Computed values

[LDA] rutile TiO2 with 7 Ti replaced by Sn in a supercell of 8 formula units, one quasi-random cell, stress-free, space group Immm, the ideal rutile cell's axes a ≤ b (remark: not checked against measurements): lattice parameter along the a axis = 4.704 Å, cell length b = 4.704 Å, lattice parameter c = 3.161 Å, V/Z = 34.97 Å³, largest departure of a unit-cell angle from 90° = 0.1 degrees
[ωB97M-V//ωB97X-D3(BJ)] gas-phase formation of F⁻ and CHFCl from the loosely held adduct CHF2Cl⁻ (remark: not checked against measurements): dissociation energy at 0 K = 2.18 eV
[RPBE + transition-state theory with r2SCAN vibrations] Os-Al compound Os2Al3 (space group I4/mmm), 0.2 atomic percent excess aluminum (remark: the same calculation in r2SCAN missed its lab check on diffusion in compounds; a lower path may exist; uses lower magnetic states in which it wasn't relaxed): Arrhenius activation energy of the c-axis mass-transport diffusion coefficient of Al (not the tracer coefficient) at 300 °C = 3.25 eV, log10 D_Al (cm²/s) at 100 °C, ∥ c, net transport, not tracer = -49.2, log10 D_Al (cm²/s) at 300 °C, ∥ c, net transport, not tracer = -33.8, log10 D_Al (cm²/s) at 400 °C, ∥ c, net transport, not tracer = -29.6
[PBEsol on HSE06 geometries] Si3N4 with an overlayer of SiO2 (model 2), Si dangling bond (backed by three N) (charge 0; spin moment 1 μB; 2.3 Å into the amorphous Si3N4 from the interface; nearest its centre are Si at 0.0 Å, N at 1.7 Å and N at 1.8 Å) in a stack (remark: atoms' shifts narrowly missed their lab check; one small model of the interface): defect-induced initial-state ΔEB(N 1s) for one atom at a distance of 3.7 Å from the defect center = 0.02 eV
[PBEsol] Si(100)-(2×1), with one H on each dimer atom, band of the antisymmetric Si-O stretch of O bonded to C and Si (mixed with the skeletal bend at Si bonded to C, two O and Si; one mode per cell) at the reacting site after the step Si-H* + Si(nPr)(OMe)3 → Si-Si(nPr)(OMe)2* + MeOH, 1.2 nm² cell (remark: not checked against measurements; the product may have lower forms; rough, from few k-points): IR intensity per cell summed over both in-plane directions = 91 km/mol
[PBEsol (partly with r2SCAN force constants) + T-matrix and Boltzmann transport] indium gallium zinc oxide (space group R3m), substitutional erbium on the zinc site, orientationally averaged, ordered configuration, 1×10²⁰ cm⁻³ defects in the +1 charge state, without scattering by free carriers (remark: the same calculation in r2SCAN missed its lab check on dopants that give free carriers; the defect's scattering is probably a little low; the real, disordered material conducts heat much less well): lattice thermal conductivity κL at 200 K = 27.0 W/(m K), lattice thermal conductivity κL at 400 K = 12.8 W/(m K), lattice thermal conductivity κL at 600 K = 8.48 W/(m K)
[r²SCAN] zirconium (space group P6_3/mmc), substitutional cobalt impurity (remark: not checked against measurements): heat of solution of Co from bulk cobalt = 0.88 eV
[transition-state theory on rev-vdW-DF2//r2SCAN+rVV10] bare MgO(100), etch step NF3(g) → F (on 1 Mg) + NF2 (on 3 Mg and 1 O) (NF3 breaking its N-F bond), 1.41 nm² cell (remark: not checked against measurements): log10(r/s⁻¹) for barrier crossing per vacant site from the gas at 1 Torr and 25 °C = -8.9, log10(r/s⁻¹) for barrier crossing per vacant site from the gas at 1 Torr and 250 °C = -4.1, log10(r/s⁻¹) for barrier crossing per vacant site from the gas at 1 Torr and 600 °C = -1.3, log10 of the rate constant in s⁻¹ for reaction from the adsorbed state at 25 °C = -1.0, log10 of the rate constant in s⁻¹ for reaction from the adsorbed state at 250 °C = 5.0
[rev-vdW-DF2//PBE0-D3(BJ)] gas-phase reaction AlH2(CH3) → AlH(CH3) + H (remark: not checked against measurements): molar enthalpy of reaction at 298 K = 345.0 kJ/mol
[r2SCAN+rVV10] amorphous silicon oxycarbide with 9% C and no H (modelled as Si42C10O64), reaction Si-O + H2O → Si-OH + H-O of one molecule with one Si-O bond, at one 1.68 Å bond picked for a low transition state and for a low product, with the attacked Si bonded to 3 O and 1 C, and the leaving O to 2 Si at an angle of 125° to the bond, in the product (remark: the glass is a bond-switching model): Bader charge on Si at the site of attack = 3.14 e, Bader effective charge of the departing O atom = -1.48 e, net atomic charge of the molecule's O from Bader analysis = -1.47 e, Bader charge on the transferred H atom = 0.66 e
[rev-vdW-DF2] NO adsorbed on W(110)-(2×1)-O with 0.5 ML O in threefold hollows, adsorbed without dissociation, 0.88/nm²: shortest adsorbate–surface N–W distance = 2.01 Å
[PBEsol + Boltzmann transport with a constant mean free path] Lu-Ni-In compound Lu2Ni2In (space group P4/mbm), crystal structure from r2SCAN (remark: not checked against measurements): [ρ(B) − ρ(0)]/ρ(0) (orbital, B ⊥ J, mean of three axes, Bλ = 100 T nm) = 3.3 %, [ρ(B) − ρ(0)]/ρ(0) (orbital, B ⊥ J, mean of three axes, Bλ = 1000 T nm) = 69 %, three-axis-averaged longitudinal orbital magnetoresistance at Bλ = 100 T·nm = 0.91 %, three-axis-averaged longitudinal orbital magnetoresistance at Bλ = 1000 T·nm = 12 %
[transition-state theory on ωB97M(2)//PBE0-D3(BJ)] gas-phase reaction SnH3(NMe2) → SnH2 + HNMe2 (remark: not checked against measurements): decadic logarithm of k∞ in s⁻¹ at a temperature of 200 °C = -7.7, decadic logarithm of k∞ in s⁻¹ at a temperature of 300 °C = -4.1, decadic logarithm of k∞ in s⁻¹ at a temperature of 400 °C = -1.5
[r²SCAN] the Σ3 (7 7 -11)/(-5 -5 13)[1-10] asymmetric tilt grain boundary in fcc Rh (remark: this method missed its lab check): GB energy = 1.159 J m-2, excess volume per unit interface area = 0.26 Å
[r²SCAN] amorphous multicomponent oxide with In, Ga and Zn cations in a mole ratio of 5:1:3, In atom (with a share of the trapped electrons; neighbours O at 2.12, 2.21, 2.22, 2.23 and 2.23 Å; nearest metal Zn at 2.91 Å; 2.06 Å from the defect) at an O vacancy (charge 0; the missing O was bonded to 2 In and 1 Zn; nearest metals In at 1.4 Å, In at 2.1 Å, Zn at 2.2 Å, In at 3.2 Å and Zn at 3.3 Å) (remark: not checked against measurements; a learned potential made the glass; with the core hole its sign may differ): In 1s binding energy shift in the initial-state approximation, relative to the In mean in the pristine film = 0.21 eV, initial-state chemical shift of the In 1s XPS binding energy from the same atom's defect-free value = 0.46 eV
[r2SCAN+rVV10] zinc-blende-type GaN alloyed with Mg and Nb at cation fractions of 4.17% and 2.08%, respectively, σ = 0, single SQS configuration, Ga45Mg2NbN48: effective coordination number of N = 4.0, average first-shell bond length of N = 1.949 Å
[ωB97M-V/C-PCM//B3LYP-D4] Si–O bond-breaking step in the wet etching of SiO2 (modeled by the Si(OSiH3)(OH)2-OSiH3 cluster) by aqueous HF with H3PO4, associative mechanism, 3 additional explicit waters, preformed etchant complex at 1 mol/L (remark: this method missed its lab check; in ωB97M-V/SMD it lies below a neighboring minimum, so is no barrier from that side): free energy of the hydrogen-transfer transition state TS2 with respect to the isolated reactants at 25 °C = 48.4 kJ/mol
[PBE0-D3(BJ) on r2SCAN+rVV10 geometries] porous organosilicate glass (SiCOH) with a CH3:Si ratio of 2:3 (Si27C18O45H54 model), one H2 molecule, one amorphous cell, at the diffusion path's bottleneck, nearest atom 2.85 Å from its center in the gas-free matrix, minimum penetrant–matrix distance H–H 2.73 Å (remark: not checked against measurements; the glass is a bond-switching model; the gas only turns or shifts at the saddle; a lower path may be missing; the top is approximate, as no saddle converged): bottleneck energy of the easiest permeation path through the glass, relative to the permeant in vacuum = -0.07 eV, migration barrier from the lowest-energy site to the highest saddle point on the most favorable path through the glass = 0.05 eV
[r2SCAN ΔSCF on HSE06 geometries] Al0.25Ga0.75N grown pseudomorphically on GaN(0001), mean line of the regular Ga atoms inside the Al0.25Ga0.75N in a stack (remark: one small model of the interface; the alloy is an ordered stand-in; includes this model's interface dipole): ΔBE(Ga 2p) vs. the GaN interior mean = 0.10 eV
[HISS] monoclinic hafnium oxide (space group P2_1/c), titanium interstitial, net magnetization 1 μB (q = +1), 0 μB (q = 0) (remark: the spin is unsure; the host also self-traps holes; such values missed their lab check): emission FWHM at 0 K for hole capture in charge state 0 = 0.48 eV
[rev-vdW-DF2//r2SCAN+rVV10] amorphous SiO2 surface bearing 4.1 OH per square nanometre, etch step (*O)2SiF(OH) + HCl(g) → (*O)2SiClF + H2O(g) (HCl replacing OH), one Si at the site coordinated before the step to F at 1.59 Å and O at 1.59, 1.61 and 1.63 Å, 1.45 nm² simulation cell (remark: not checked against measurements; one patch of a glass that a learned potential made; one site of one small amorphous model; the reference surface relaxed to a lower form; the surface is metastable, as it has a lower form): E_ads before reaction (negative = bound) = -0.30 eV, reaction energy ΔE = E(separated products) − E(separated reactants) = 0.32 eV, reaction energy from the separated reactants to the adsorbed products, before desorption = -0.17 eV, energy of the desorbed gaseous product relative to its adsorbed state = 0.48 eV
[rev-vdW-DF2] CCHCCCH(C)O adsorbed on Ru(10-15): shortest C-Ru distance (adsorbate C, surface Ru) = 1.97 Å, shortest O-Ru distance (adsorbate O, surface Ru) = 2.09 Å, r_max(C–C), adsorbate-internal bonds = 1.55 Å, longest C-H bond length in the adsorbate = 1.13 Å, C–O bond distance in the adsorbate = 1.46 Å
[r2SCAN+rVV10] Zn/Zr co-substituted wurtzite AlN with cation-site fractions of 8.33% Zn and 8.33% Zr, single-domain (0001) epitaxial film, +1% biaxial strain, alloy modeled by one Al40Zn4Zr4N48 SQS: clamped-ion piezoelectric constant e33 = -0.48 C/m², e33^int = 2.46 C/m², unrelaxed-ion elastic constant C33 = 421 GPa
[r2SCAN-D4//ωB97X-D3(BJ)] the gas-phase dissociation Ga(NMe2)3 → Ga(NMe2)2 + NMe2 (remark: not checked against measurements): bond dissociation energy at 0 K = 2.84 eV
[PBEsol ΔSCF on r2SCAN+rVV10 geometries] clean Co(0001), surface Co atom (bonded to 9 Co, and to 2 F of the adsorbate; 0.2 Å above the adsorbate-free surface's top heavy atom) beside reacted NF3 (split into N (on Co) and 3 × F (on Co)), coverage 1.19 × 10¹⁴ cm⁻² (remark: its lab check passed, but had no case like this; other products may be lower; about the mean of a spin-split line): cobalt 2p3/2 core-electron binding energy shift (ΔCEBE) from the same level in the substrate = -0.30 eV
[optB88-vdW//rev-vdW-DF2] the reaction NH3* + I* → NH2* + HI* on Si-terminated CoSi2(111) (remark: the same calculation in rev-vdW-DF2 missed its lab check): activation barrier from reactants adsorbed at infinite separation = 1.41 eV
[HSE06-D3(BJ)//r2SCAN+rVV10] clean Si(001)-(2×1) surface with a nearby P atom in the nearest equivalent top site without a bond to the reaction site, reaction SiH2Cl2(g) → SiHCl2* + H* (dissociative adsorption) at the two atoms of one dimer (bare Si and bare Si), 2.36 nm² supercell (remark: not checked against measurements): E_ads before reaction (negative = bound) = -0.64 eV, overall reaction energy, from the separated reactants to the product = -2.56 eV
[harmonic transition-state theory on optB88-vdW//rev-vdW-DF2] dissociation of adsorbed HI into adsorbed H and I on Mo(110) (remark: the same calculation in rev-vdW-DF2 missed its lab check on barriers; the saddle is mainly another motion than the bond's breaking): log10(kf/s⁻¹) at 200 °C = 12.3, log10(kf/s⁻¹) at 300 °C = 12.3, log10(kf/s⁻¹) at 400 °C = 12.3, log₁₀(k_−1/s⁻¹), reverse step, per site with θ = 1 for each reacting adsorbate, T = 300 °C = -8.4, log10 of the reactive sticking probability at 300 °C = 0.0
[r²SCAN] silicon carbide (space group F-43m), slip by 1/6[11-2] on (111), glide set, p-type, free carriers 2×10²⁰ /cm³: slip vector magnitude = 1.778 Å
[harmonic transition-state theory on optB88-vdW//rev-vdW-DF2] reaction SiH3OH* → SiH2OH* + H* on Ru/Si-terminated CsCl-type RuSi(110) (remark: the same calculation in rev-vdW-DF2 missed its lab check on barriers; it probably has a faster way to split): log10(kf/s⁻¹) at 200 °C = 10.1, log10(kf/s⁻¹) at 300 °C = 10.7, log10(kf/s⁻¹) at 400 °C = 11.1, log₁₀(k_−1/s⁻¹), reverse step, per site with θ = 1 for each reacting adsorbate, T = 300 °C = 10.2, log10 of the reactive sticking probability at 300 °C = 0.0
[B3LYP-D4/C-PCM] third transition state in the aqueous cleavage of the Si-O bond of SiF3-OSi(OH)3 (a cluster model of SiO2) by water (helped by H3PO4), 3 further explicit waters, etchant at 1 mol/L, associative path; at this point: 2 H transfers: Si(central)–O(leaving) bond length = 1.826 Å, magnitude of the imaginary wavenumber = 521 cm⁻¹
[DD-RSH-CAM] beta-silicon nitride, substitutional palladium on the silicon site: nearest-neighbour Pd–N distance, charge state -1 = 1.95 Å, Pd dopant offset from the lattice site at q = -1 = 0.13 Å, nearest-neighbour Pd–N distance, charge state -2 = 2.03 Å, Pd dopant offset from the lattice site at q = -2 = 0.20 Å, nearest-neighbour Pd–N distance, charge state -3 = 2.02 Å, Pd dopant offset from the lattice site at q = -3 = 0.40 Å